Calculated properties

PET-OMat-S (machine-learned potential) predicts that V6PtNi in Pm-3 (remark: without LO-TO splitting) has a highest zone-center phonon frequency of 334 cm-1.
PBEsol gives HgSeTeZn in P3m1, No. 156 ((001) plane strained biaxially by +3%) (remark: without LO-TO splitting) a highest zone-center phonon frequency of 210 cm-1.
r²SCAN predicts that Tl2SnPbTe3 in Cm (remark: without LO-TO splitting) has a highest zone-center phonon frequency of 143 cm-1.
PBEsol predicts that BaAg2F8 in I422 (remark: without LO-TO splitting) has a highest zone-center phonon frequency of 581 cm-1.
PBEsol gives CsHgLiSe2 in I-4m2, No. 119 (remark: without LO-TO splitting) a highest zone-center phonon frequency of 280 cm-1.
PBEsol gives Al3In2P5 in R3m, No. 160 (remark: without LO-TO splitting) a highest zone-center phonon frequency of 459 cm-1.
rVV10 predicts that AlClHgS in P3m1, No. 156 (remark: without LO-TO splitting) has a highest zone-center phonon frequency of 568 cm-1.
PET-OMat-S (machine-learned potential) gives Al2Cs2P2S in C2/m, No. 12 ((001) plane strained biaxially by +2%) (remark: without LO-TO splitting) a highest zone-center phonon frequency of 402 cm-1.